Calculated properties

Ga₂Al₂ScN₅ (space group R3m) by DFT-PBEsol => formation energy -1.1 eV atom⁻¹
AuRhHf₂ (space group P4/mmm) by DFT-HSE06 (remark: doubtful: it includes the strain energy of another functional's geometry) => formation energy -0.7 eV atom⁻¹
BiYLu₂O₆ (space group R3) by DFT-r2SCAN => formation energy -3.2 eV atom⁻¹
TiReSi (space group P-62m) by TPSS => formation energy -0.8 eV atom⁻¹
PtSr₂H₄ (space group I4/mmm) by RPA@r2SCAN => formation energy -0.7 eV atom⁻¹
RhLiS₂ (space group R3̄m) by DFT-PBEsol => formation energy -0.8 eV atom⁻¹
CaBaLi₂As₂ (space group P3̄m1) by MACE-MPA-0 (machine-learned potential) => formation energy -1.0 eV atom⁻¹
Al₃CuNiPt (space group P4mm) by rev-vdW-DF2 => formation energy -0.6 eV atom⁻¹
Hf₃Te₂ (space group I4/mmm) by r2SCAN+D3(BJ) => formation energy -0.7 eV atom⁻¹
MoMn2Al (space group Fm-3m) by DFT-PBEsol => formation energy -0.2 eV atom⁻¹
ZnSi (space group Pnma) by DFT-HSE06 (remark: doubtful: it includes the strain energy of another functional's geometry) => formation energy 0.3 eV atom⁻¹
cadmium monosulfide (space group R3m) by DFT-r2SCAN => formation energy -0.8 eV atom⁻¹ [lab value: CdS (wurtzite, P63mc): formation enthalpy -144.3 kJ/mol (298 K)]
half-Heusler IrZrAs by WC => formation energy -0.9 eV atom⁻¹
ScInS3 (space group Cmc21) by SCAN+rVV10 => formation energy -1.5 eV atom⁻¹
PdIn₂ClBr₃ (space group Amm2) by vdW-DF3-opt1 => formation energy -0.7 eV atom⁻¹
Zn₃CdTeSe₃ (space group Pm) by AM05 => formation energy -0.6 eV atom⁻¹